Simulation summary

| compound | space group | functional | Ni–neighbour distance averaged over the 2 closest atoms [Å] | Pd–neighbour distance averaged over the 2 closest atoms [Å] |
|---|---|---|---|---|
| monoclinic PdNi5C2 | C2 | DFT-r2SCAN | 1.870 | 2.072 |